DFT results

Hg₂SeBr₂ (I4̄m2) by r2SCAN+D4 → holes' least distance to the next band, among the states near their edge 0.00 eV, hole mass in the lightest direction 0.77 mₑ, hole mass in the heaviest direction 1.63 mₑ, holes' distance to the next band at their edge 0.00 eV, mean hole mass within the layers 0.77 mₑ
CuHgSBr (Pmc2₁) by r2SCAN+D4 → holes' least distance to the next band, among the states near their edge 0.00 eV, hole mass in the lightest direction 0.43 mₑ, hole mass in the heaviest direction 17.34 mₑ, holes' distance to the next band at their edge 0.07 eV, ratio of the heaviest to the lightest hole mass within the layers 12.0, hole mass in the lightest direction within the layers 0.43 mₑ
BiI3 (Cmcm) by r2SCAN+D4 → holes' least distance to the next band, among the states near their edge 0.01 eV, hole mass in the lightest direction 0.86 mₑ, hole mass in the heaviest direction 2.44 mₑ, holes' distance to the next band at their edge 0.20 eV
CuHgSeBr (Pmma) by r2SCAN+D4 → holes' least distance to the next band, among the states near their edge 0.00 eV, hole mass in the lightest direction 0.93 mₑ, hole mass in the heaviest direction 28.28 mₑ, holes' distance to the next band at their edge 0.15 eV, ratio of the heaviest to the lightest electron mass within the layers 2.3, electron mass in the lightest direction within the layers 0.25 mₑ
demicheleite-(I) (bismuth sulfoiodide) (Pnma) by r2SCAN+D4 → holes' least distance to the next band, among the states near their edge 0.00 eV, hole mass in the lightest direction 0.97 mₑ, hole mass in the heaviest direction 1.94 mₑ, holes' distance to the next band at their edge 0.12 eV, greatest mass of either carrier in any direction 1.94 mₑ
GST124 (R3m) by r2SCAN+D4 → holes' least distance to the next band, among the states near their edge 0.54 eV, hole mass in the lightest direction 0.22 mₑ, hole mass in the heaviest direction 0.64 mₑ, holes' distance to the next band at their edge 1.25 eV, complexity factor of the electrons 20.8
Cs₂CdVBr₆ (Fm3̄m) by r2SCAN+U+rVV10 → holes' least distance to the next band, among the states near their edge 0.03 eV, hole mass in the lightest direction 4.41 mₑ, hole mass in the heaviest direction 4.41 mₑ, holes' distance to the next band at their edge 0.14 eV
1T-Sc₂CCl₂ (P3̄m1) by r2SCAN+D4 → holes' least distance to the next band, among the states near their edge 0.00 eV, hole mass in the lightest direction 1.30 mₑ, holes' distance to the next band at their edge 0.00 eV, mean electron mass within the layers 0.45 mₑ
Tl2NiMnO6 (R-3) by r2SCAN+U → holes' least distance to the next band, among the states near their edge 0.00 eV, hole mass in the lightest direction 1.36 mₑ, hole mass in the heaviest direction 1.43 mₑ, holes' distance to the next band at their edge 0.31 eV
cuprous chromite (R3̄m) by r2SCAN+U → holes' least distance to the next band, among the states near their edge 0.00 eV, hole mass in the lightest direction 2.51 mₑ, hole mass in the heaviest direction 9.59 mₑ, holes' distance to the next band at their edge 0.16 eV, distance from the electrons' edge to the other spin's 0.00 eV, distance from the holes' edge to the other spin's 0.00 eV
Cu₄SI₂ (P2₁) by r2SCAN+D4 → holes' least distance to the next band, among the states near their edge 0.00 eV, hole mass in the lightest direction 0.97 mₑ, hole mass in the heaviest direction 4.79 mₑ, holes' distance to the next band at their edge 0.09 eV, mean electron mass within the layers 0.34 mₑ
GaSCl (Pnnm) by r2SCAN+D4 → holes' least distance to the next band, among the states near their edge 0.00 eV, hole mass in the lightest direction 1.08 mₑ, hole mass in the heaviest direction 12.09 mₑ, holes' distance to the next band at their edge 0.01 eV, mean hole mass within the layers 1.65 mₑ, distance from the electrons' edge to the other spin's 0.00 eV